DFT results

ordered K0.5Rb0.5Cl2F (P4/mmm) by HSE12 (remark: doubtful: it includes the strain energy of another functional's geometry) → energy of mixing from RbCl2F and KCl2F in the P4/mmm structure 4.278 meV/atom